## triclinic C11H18N6 in No. 2
r2SCAN+rVV10 results
formation energy: -0.1 eV per atom

## tetragonal Ir4Tm5Si10 in No. 127
r2SCAN results
formation energy: -1.0 eV per atom

## tetragonal PdNiY2C in No. 123
r2SCAN results
elastic modulus c11: 213 GPa
elastic modulus c12: 56.7 GPa
elastic modulus c13: 59.6 GPa
elastic modulus c33: 305 GPa
elastic modulus c44: 33.6 GPa
elastic modulus c66: 51.8 GPa

## tetragonal PdRhY2 in No. 123
r2SCAN results
yttrium 4d occupation number per atom: 2.0
occupied Y 4d band center relative to the Fermi level: -2.56 eV
rhodium 4d occupation number per atom: 8.4
occupied Rh 4d band center relative to the Fermi level: -2.48 eV
palladium 4d occupation number per atom: 9.3
occupied Pd 4d band center relative to the Fermi level: -3.55 eV

## tetragonal Pd9Mn2Te in No. 123
r2SCAN results
electronic density of states N(E_F) with SO coupling: 0.74 per eV per atom

## tetragonal Pt6MnY in No. 123
r2SCAN results
elastic modulus c11: 274 GPa
elastic modulus c12: 166 GPa
elastic modulus c13: 164 GPa
elastic modulus c33: 280 GPa
elastic modulus c44: 95.9 GPa
elastic modulus c66: 91.5 GPa

## Cs2LiRuI6 in P-3m1
r2SCAN+rVV10 results
net magnetization: 0.0 μ_B/atom

## tetragonal Cu4La in No. 139
r2SCAN results
electronic density of states at the Fermi level N(E_F): 0.50 per eV per atom

## orthorhombic CaSeO4 (calcium selenate) in No. 64
r2SCAN results
m_h* (∥ a): 3.5 mₑ
b-axis hole effective mass: 3.5 mₑ
hole eff. mass (c direction): 6.2 mₑ

## Mn3Be2Si4 in C2/c
r2SCAN results
first-neighbor distance r(Be–Si): 2.25 Å
first-neighbor distance r(Mn–Be): 2.29 Å

## Ca2CuZn in P4/mmm
r2SCAN results
unscreened free-carrier plasma energy ħω_p: 6.09 eV
minimum principal-axis bare plasma energy ħω_p,min: 5.88 eV
lowest plasmon energy ħω_pl: 11.26 eV
plasmonic FOM (−Re ε/Im ε) at 633 nm: 0.58
fraction of incident sunlight absorbed by an opaque specimen: 30 %
VLT (10 nm film): 50 %

## rhombohedral Ni16MgSr2 in No. 160
r2SCAN results
saturation magnetisation μ_0M_s: 0.41 T
spin polarisation at the Fermi level: -71 %